Calculated properties

1. beta-cristobalite SiO2 (I-42d): AM05 ΔE relative to the rutile structure -114.3 meV per atom